{"compound": "clean MgO(100)", "system": "surface Mg atom (bonded to 5 O, and to Cl of the adsorbate; 0.1 Å above the adsorbate-free surface's top heavy atom) beside the adsorbed product of the step TiCl4 → TiCl3* + Cl*, adsorbed at an areal density of 0.71/nm²", "method": "r2SCAN+rVV10", "remark": "the product may have lower forms", "length of the shortest magnesium–oxygen bond [Å]": 2.04, "largest bonded Mg–O distance [Å]": 2.23, "d(Mg–Cl_ads) [Å]": 2.60}